Simulation summary

## otherwise clean Ge(001)-2×1, reaction BH2* → BH* + H* (decomposition of an adsorbed fragment; the group's H moves to a surface Ge atom that is two bonds from its site, and its B atom bonds to a surface Sn atom that is bonded to its site) at the two atoms of one dimer (Ge-BH2 and Sn-H), 2.56 nm² cell
r²SCAN+rVV10 results
remark: the surface rearranged as it relaxed
R(H-Ge) in the transition-state geometry, new bond: 1.66 angstrom
R(B-Sn) in the transition-state geometry, new bond: 2.43 angstrom
TS bond length of the B–H bond that is cleaved: 2.00 angstrom
lower limit of the transition-state imaginary frequency: 795 1/cm

## the gas-phase dissociative electron attachment e⁻ + AlBr2I → AlBrI + Br⁻
B2GP-PLYP-D3(BJ)//ωB97X-D3(BJ) results
remark: not checked against measurements
thermodynamic threshold (T = 0 K): 0.87 eV

## β-Si3N4(0001) with 6.0 OH and 6.0 NH per nm², reaction N-H* + Mo(C6H6)2 → N-Mo(C6H6)(C6H6·H)*, 1.50 nm² cell
optB88-vdW//r²SCAN+rVV10 results
remark: r2SCAN+rVV10 missed its lab check on barriers; a higher saddle may lie on the way; a lower path may exist; a structure isn't fully relaxed; from a constrained structure, not a true saddle; its electronic state is in doubt; the path was followed in a higher electronic state; the saddle may be that of another motion; the slab has a lower form
ETS − E(separated reactants): 1.96 eV

## ordered Hf0.5Zr0.5O2 [P2_1], aluminum interstitial (Al_i), ordered alloy
hybrid DFT (HSE06) results
remark: a lower state may be missing; this method missed its lab check
most positive stable charge: 3 e
minimum stable charge state: -1 e

## gaseous Rh(C2H4)(CO), name: carbonyl(ethylene)rhodium
binary-encounter-Bethe (BEB) theory on Hartree-Fock orbitals with an ωB97M-V threshold results
remark: not checked against measurements; Hartree-Fock's electronic state may differ from DFT's
total electron ionization cross section at 10 eV: 0.278 Å²
total electron ionization cross section at 12 eV: 0.976 Å²
total electron ionization cross section at 15 eV: 2.41 Å²
total electron ionization cross section at 20 eV: 4.99 Å²
total electron ionization cross section at 30 eV: 9.05 Å²
total electron ionization cross section at 50 eV: 12.5 Å²

## bare Mo(110) slab, reaction CH3S* + H2 → MeSH + H* at a full inhibitor layer of methanethiol (bound by MeSH → CH3S* + ½ H2; 7.8 per nm²), supercell area of 1.54 nm²
r²SCAN+rVV10 results
remark: this method missed its lab check on layers' densities and losses
reaction barrier from the adsorbed state: 0.99 eV
ETS − E(separated reactants): 0.95 eV
final-state energy with products adsorbed, relative to reactants at infinite separation: 0.83 eV
energy of the separated products relative to the separated reactants: 1.38 eV
reaction energy from the separated reactants to the separated products, with the surface annealed: 0.88 eV
energy required to desorb the gaseous product: 0.55 eV

## glassy InGaZnO4, In atom (bonded to 6 O; 2.90 Å from the defect) at interstitial H (charge -1; as a hydroxyl; nearest metals Zn at 2.4 Å, Ga at 2.7 Å, In at 2.8 Å, In at 2.9 Å and Zn at 3.3 Å)
DFT (r2SCAN) results
remark: such values missed their lab check, which had only other elements; a learned potential made the glass; metals trap two of the electrons, and in HSE06 such forms are almost never as stable as charge +1; includes a lasting rearrangement of the glass
QCC C_Q for In-115: 219 MHz
electric-field-gradient (EFG) asymmetry η: 0.67

## single In adatom on the Co(0001) surface
RPBE results
remark: the same calculation in r2SCAN+rVV10 missed its lab check on metal adatoms
adatom adsorption energy E_ads (gas-phase atom as zero, negative if bound): -2.412 eV

## CH3C(N)NCCH2(ads) on Cu(111)
rev-vdW-DF2 results
Bader charge on the adsorbate (net): -0.96 e
adsorption-induced work function shift Δφ for a surface area of 0.9 nm² per adsorbate: -0.33 eV
highest harmonic wavenumber of the adsorbate: 3055 1/cm

## one Sn-for-Si substitution 3.1 Å deep in C54-type TiSi2(111) with Si termination, crystal axes a, b, c in order of increasing length
rev-vdW-DF2 results
remark: this method missed its lab check on pure metals; the clean surface is partly reconstructed
energy change on replacing one silicon atom with tin (source: solid α-tin, sink: solid silicon): 1.21 eV
seg. energy (ref. like site at depth 4.4 Å, negative favors this site): -0.09 eV

## WSi2 [I4/mmm], silicon atoms randomly occupying tungsten lattice sites, concentration 10% on the tungsten sublattice, 3.2 per 100 sites overall
DFT-PBEsol results
density: 9.25 g/cm^3
relative volume difference from the pristine crystal with the same number of sites (uncertain by 0.5 percentage points or more): 0.9 %

## non-crystalline In–Ga–Zn oxide with [In]:[Ga]:[Zn] = 1:3:2, Zn atom (bonded to 4 O; 3.32 Å from the defect) at interstitial H (charge -1; as H on metal; nearest metals Zn at 1.7 Å, In at 1.8 Å, Ga at 2.8 Å, In at 3.2 Å and Zn at 3.2 Å)
LAK on r²SCAN geometries results
remark: such values missed their lab check; a learned potential made the glass; the structure isn't a minimum in HSE06; usually not the lowest form at this charge; the sign means little, as η is near 1
⁶⁷Zn C_Q: 24.4 MHz

## clean (110) surface of RuAl, surface Al atom (bonded to 6 Ru and 3 Al, and to O of the adsorbate; 0.1 Å above the adsorbate-free surface's top heavy atom) beside intact adsorbed EtCOOH, areal coverage of 1.00 per square nanometer
r²SCAN ΔSCF on r²SCAN+rVV10 geometries results
remark: its lab check passed, but had no case like this; its calibration, in a metal, may not carry over
Al 2p3/2 BE (vs. EF, one-point calibration to experiment): 72.29 eV

## gaseous TiI3
PBE0-D3(BJ) results
interatomic distance between the central titanium atom and the iodine atom of the ligand: 2.552 angstrom
intrinsic atomic orbital charge on the central Ti: 0.97 e
net Bader charge on the Ti center: 1.57 e

## post-reactive complex in the gas-phase reaction of Rh(CH2CHCH2)(CO)2 with HCOOH to give Rh(HCOO)(CO)2 and CH3CHCH2, multiplicity: singlet
ωB97X-D3(BJ) results
distance between the H and C atoms that become bonded in the reaction: 1.10 angstrom
Mayer bond order (MBO) of the H–C bond created during the reaction: 0.96

## Mo(NH2)F4 adsorbed on Mo/N-terminated β-Mo2N(001)
rev-vdW-DF2 results
Bader charge on the adsorbate (net): -1.31 e
adsorption-induced work function shift Δφ for a surface area of 1.08 nm² per adsorbate: 0.90 eV
highest harmonic wavenumber of the adsorbate: 3412 1/cm

## isolated P⁰–Sb⁰ atom pair, lowest electronic state found, classical scattering, repulsive part of the potential, P projectile on a stationary Sb target, lab-frame energy
scalar-relativistic r²SCAN results
remark: not checked against measurements
−(1/N)(dE/dx)_n at E = 125 eV: 169 eV Å²
−(1/N)(dE/dx)_n at E = 376 eV: 301 eV Å²
−(1/N)(dE/dx)_n at E = 1254 eV: 523 eV Å²

## gas-phase EI fragmentation Te(CF3)Cl + e⁻ → [Te(CF3)]⁺ + Cl + 2e⁻
B2GP-PLYP-D3(BJ)//ωB97X-D3(BJ) results
remark: not checked against measurements
thermodynamic threshold (T = 0 K): 11.69 eV

## initially clean (100) surface of TiN after 8.4 N per nm² have each been replaced by 2 O, reaction N(surface) + O2(g) → 2 O(surface) + 1/2 N2(g), cell area 0.71 nm²
rev-vdW-DF2//r²SCAN+rVV10 results
remark: not checked against measurements; a rebuilt layer, which a real surface needn't reach
average ΔE of reaction over the coverage range from zero to the present coverage: -6.09 eV

## cubic diamond (C), cobalt interstitial (Co_i), ground-state configuration along the migration path
DFT-PBEsol results
remark: a rival form or path lies close; the same calculation in r2SCAN missed its lab check
defect relaxation volume for q = 0: 15.8 Å3

## non-crystalline In–Ga–Zn oxide with [In]:[Ga]:[Zn] = 1:1:4, In atom (with a share of the trapped electrons; neighbours O at 2.15, 2.17, 2.27, 2.36 and 2.53 Å; nearest metal In at 2.90 Å; 3.18 Å from the defect) at interstitial H (charge -1; as a hydroxyl; nearest metals Zn at 2.2 Å, Zn at 2.7 Å, In at 2.7 Å, Zn at 2.7 Å and Zn at 2.8 Å)
HSE06 on r²SCAN geometries results
remark: such values missed their lab check, which had only other elements; a learned potential made the glass; it may ionize in a larger cell; metals trap two of the electrons, and in HSE06 such forms are almost never as stable as charge +1
QCC C_Q for In-115: -220 MHz
electric-field-gradient (EFG) asymmetry η: 0.71

## Si(100)-(2×1):H (one H on each dimer atom) with 3.4 H per nm² replaced by Br, reaction H(surface) + HBr(g) → Br(surface) + H2(g), cell area 1.18 nm²
HSE06//r²SCAN+rVV10 results
remark: r2SCAN+rVV10 missed its lab check on metals
average ΔE of reaction over the coverage range from zero to the present coverage: -0.70 eV
mean reaction energy between 1.7 nm⁻² and this coverage: -0.69 eV

## gaseous RhH(CO)3, name: tricarbonylhydridorhodium
ωB97X-D3(BJ) results
zero-point vibrational energy: 0.857 eV
lowest harmonic wavenumber ν̃_min: 36 1/cm
highest harmonic vibrational frequency: 2244 1/cm

## Ru(0001) with adsorbed cyclo-CCHCH(O)CH2CH2CH
rev-vdW-DF2 results
Bader charge on the adsorbate (net): -0.93 e
adsorption-induced work function shift Δφ for a surface area of 1.02 nm² per adsorbate: -0.76 eV
highest harmonic wavenumber of the adsorbate: 2979 1/cm

## the aqueous cleavage of the Si-O bond of Si(OH)F2-OSiH3 (a cluster model of SiO2) by water (helped by ethylenediamine), 3 further explicit waters, etchant at 1 mol/L, associative path
ωB97M-V/C-PCM//B3LYP-D4 results
remark: this method missed its lab check
Gibbs free energy of association of the separated reactants into the reactant complex at 25 °C: -14.9 kJ/mol
Gibbs energy of activation for TS1 measured from the separated reactants (Si-O formation and H transfer, 25 °C): 17.2 kJ/mol
Gibbs energy of the addition intermediate at 25 °C measured from the isolated reactants: -2.8 kJ/mol
Gibbs energy at 25 °C of the second transition state, where the silicon–oxygen bond breaks, referenced to infinitely separated reactants: 21.3 kJ/mol
free energy of the product complex with respect to the isolated reactants at 25 °C: -7.4 kJ/mol

## gas-phase reaction WOF4 → WF4 + O
PBE0-D3(BJ) results
remark: not checked against measurements
bond strength as the dissociation enthalpy at T = 298 K: 687.9 kJ/mol
reaction entropy change at 298 K, 1 bar: 152 J/(mol K)

## SrPd3O4 [Pm-3n], r2SCAN structure
PBEsol + Boltzmann transport with a constant relaxation time results
remark: the same calculation in r2SCAN missed its lab check on Hall coefficients for a constant mean free path; it has a gap, or nearly one, in some functional, so may be no metal
295 K ordinary Hall coeff. (low field, − for electrons, + for holes): 20.4 ×10⁻¹⁰ m³/C

## tetragonal (P42/nmc) HfO2 with Ce on 6.25% of the cation sites, clamped to the polar phase's (001) plane at -3% biaxial strain, in its own lowest orientation, one quasi-random Hf30Ce2O64 cell
HSE06 on r²SCAN+rVV10 geometries results
remark: the same calculation in r2SCAN+rVV10 missed its lab check
ΔE vs. polar Pca21 film: 20.1 meV per formula unit

## amorphous In-Ga-Zn oxide (In:Ga:Zn = 2:1:1), Zn atom (bonded to 4 O; 2.82 Å from the defect) at interstitial H (charge -1; as a hydroxyl; nearest metals Ga at 2.3 Å, Zn at 2.5 Å, In at 2.7 Å, In at 2.8 Å and Zn at 2.8 Å)
LAK on r²SCAN geometries results
remark: such values missed their lab check; a learned potential made the glass; it may ionize in a larger cell; metals trap two of the electrons, and in HSE06 such forms are almost never as stable as charge +1; includes a lasting rearrangement of the glass
⁶⁷Zn C_Q: -15.0 MHz

## substitutional Ga on the In site in freestanding InSe monolayer
r²SCAN+rVV10 + spin-orbit coupling results
remark: such values missed their lab check
transition level ε(+2/+1) measured from the VBM: -1.08 eV
transition level ε(+2/+1) measured down from the CBM: 3.13 eV
charge-state transition energy E(+2/+1) on the absolute vacuum scale: -7.32 eV
transition level ε(+1/0) measured from the VBM: -0.27 eV
transition level ε(+1/0) measured down from the CBM: 2.32 eV
charge-state transition energy E(+1/0) on the absolute vacuum scale: -6.51 eV

## zincblende GaP [F-43m], phosphorus vacancy next to a hydrogen interstitial (V_P–H_i), most favourable atomic arrangement for each defect charge
hybrid DFT (HSE06) results
remark: not checked against measurements
change in charged-state formation energy at EF = VBM, q = +2, hydrostatic ΔV/V = -1.5%: 85 meV
change in charged-state formation energy at EF = VBM, q = +2, hydrostatic ΔV/V = +1.5%: -93 meV
formation energy relative to the unstrained crystal at -2% biaxial strain in the (001) plane, most stable orientation, defect charge +2, Fermi energy at the valence band edge: 247 meV
formation energy relative to the unstrained crystal at +2% biaxial strain in the (001) plane, most stable orientation, defect charge +2, Fermi energy at the valence band edge: 98 meV
change in defect formation energy at -1% strain under uniaxial stress along [110] for charge state +2, most favorable orientation, Fermi level at the VBM: 141 meV
change in defect formation energy at +1% strain under uniaxial stress along [110] for charge state +2, most favorable orientation, Fermi level at the VBM: 24 meV

## the aqueous cleavage of the Ge-Si bond of Ge(GeH3)2(OH)-SiH3 (a cluster model of SiGe) by water, 3 further explicit waters, in pure water, an alternative to the lowest path found, direct path with no adduct
PBE0-D3(BJ)/SMD//B3LYP-D4 results
remark: this method missed its lab check; rough, as a constrained structure stands in for a saddle; ωB97M-V's barriers for Ge and SiGe are far above those from measured etch rates
Δ‡G at 25 °C (greatest increase from the reactants or any preceding local minimum): 161.7 kJ/mol